With LDA, we obtain for monoclinic PtHfS<sub>2</sub>Se<sub>2</sub> (P2/m, monoclinic) (on the lattice of TiPtS2Se2) (remark: doubtful) a density of states within about 0.2 eV of the Fermi level of 0.098 states/eV per atom.
With r2SCAN, we obtain for TiCoNi2Al2 (Amm2) a density of states within about 0.2 eV of the Fermi level of 0.677 states/eV per atom.
With RPBE, we obtain for rhombohedral Ag<sub>2</sub>I<sub>3</sub> (R-3c, rhombohedral) a density of states within about 0.2 eV of the Fermi level of 1.137 states/eV per atom.
With PBE, we obtain for HfTi3N4 (Pm-3m) (on the lattice of Ti3CrN4) a density of states within about 0.2 eV of the Fermi level of 0.362 states/eV per atom.
Calculations on tetragonal CoIrSi<sub>4</sub> (P4/mmm, tetragonal) with PBEsol yield a density of states within about 0.2 eV of the Fermi level of 0.333 states/eV per atom.
With AM05, we obtain for orthorhombic PtIrGeSi (Pmn2<sub>1</sub>, orthorhombic) a density of states within about 0.2 eV of the Fermi level of 0.145 states/eV per atom.
Calculations on tetragonal TaSiAs (P4/nmm, tetragonal) with PBE yield a density of states within about 0.2 eV of the Fermi level of 0.251 states/eV per atom.
Calculations on trigonal PtTa<sub>4</sub>C<sub>4</sub>Sn (P3m1, trigonal) with LAK yield a density of states within about 0.2 eV of the Fermi level of 0.556 states/eV per atom.
With WC, we obtain for LaNi2Ge2 (I4/mmm) a density of states within about 0.2 eV of the Fermi level of 0.798 states/eV per atom.
Calculations on hexagonal Sn<sub>2</sub>Cu<sub>3</sub>Au<sub>3</sub> (P-6m2, hexagonal) (+1% biaxial strain in the (0001) plane) with r2SCAN+SOC yield a density of states within about 0.2 eV of the Fermi level of 0.260 states/eV per atom.
Calculations on tetragonal Al<sub>4</sub>AgPd (P4/mmm, tetragonal) (on the lattice of PdCuAl4) with LDA yield a density of states within about 0.2 eV of the Fermi level of 0.321 states/eV per atom.
Calculations on TiMoN2 (P63/mmc) with PBE+rVV10L yield a density of states within about 0.2 eV of the Fermi level of 0.393 states/eV per atom.
Calculations on ZrTaNb2N4 (P3m1) (+2.4% biaxial strain in the (0001) plane) with LAK yield a density of states within about 0.2 eV of the Fermi level of 0.270 states/eV per atom.
Calculations on MnP-type PtSi (-3.6% biaxial strain in the (001) plane) with r2SCAN (remark: doubtful: the k-mesh, or the interpolation on it, may be too coarse) yield a density of states within about 0.2 eV of the Fermi level of 0.227 states/eV per atom.
Calculations on CaCdPb (P-62m) (on the lattice of CaCdSn) with LDA yield a density of states within about 0.2 eV of the Fermi level of 0.170 states/eV per atom.
Calculations on tetragonal GePbCSn (P-4m2, tetragonal) (-0.8% biaxial strain in the (001) plane) with LDA (remark: doubtful) yield a density of states within about 0.2 eV of the Fermi level of 0.205 states/eV per atom.
Calculations on orthorhombic WVN<sub>2</sub> (Amm2, orthorhombic) (+3% uniaxial strain along [001]) with PBEsol yield a density of states within about 0.2 eV of the Fermi level of 0.506 states/eV per atom, an energy relative to the unstrained cell of 15.29 meV/atom and a uniaxial stress, positive in tension of 17.43 GPa.
With PBEsol, we obtain for a sheet of CoCrS2Br2 (-1.6% biaxial strain in its plane) a density of states within about 0.2 eV of the Fermi level of 0.211 states/eV per atom, a spin polarisation near the Fermi level of 29.66 %, a largest spin moment on one atom of 2.723 μB, an energy relative to the unstrained cell of 5.056 meV/atom and a mean in-plane stress, positive in tension of -1.982 N/m.
With vdW-DF2, we obtain for VPtSe₄ (C2/m, no. 12) a density of states within about 0.2 eV of the Fermi level of 0.430 states/eV per atom, a spin polarisation near the Fermi level of 61.94 % and a largest spin moment on one atom of 1.409 μB.
Calculations on tetragonal NaCaO<sub>2</sub> (P4/mmm, tetragonal) with PBE yield a density of states within about 0.2 eV of the Fermi level of 1.619 states/eV per atom and a mean Fermi velocity of 0.975 10⁵ m/s.
With LDA, we obtain for a sheet of NbSSe (+4.5% uniaxial strain in its plane, at right angles to a shortest lattice vector, other dimensions held) a density of states within about 0.2 eV of the Fermi level of 0.927 states/eV per atom, an energy relative to the unstrained cell of 19.34 meV/atom and a uniaxial stress, positive in tension of 4.307 N/m.
With PBEsol, we obtain for B2 AlNi (+2% uniaxial strain along [111], other dimensions held) a density of states within about 0.2 eV of the Fermi level of 0.413 states/eV per atom, a mean Fermi velocity of 7.381 10⁵ m/s, an energy relative to the unstrained cell of 4.585 meV/atom and a uniaxial stress, positive in tension of 6.262 GPa.
Calculations on orthorhombic Sn<sub>4</sub>S<sub>2</sub>SeTe (Pmmm, orthorhombic) (on the lattice of Pb4S2SeTe) with r2SCAN (remark: doubtful) yield a density of states within about 0.2 eV of the Fermi level of 0.021 states/eV per atom.
With PBE, we obtain for cubic perovskite SrCoO3 (Pm-3m) (+1% biaxial strain in the (001) plane) a density of states within about 0.2 eV of the Fermi level of 0.680 states/eV per atom, a spin polarisation near the Fermi level of -74.92 % and a largest spin moment on one atom of 1.794 μB. Experimentally, SrCoO3 (cubic perovskite, Pm-3m) has an ordered moment of 2.5 μB (single crystal, for Co, high-pressure synthesis).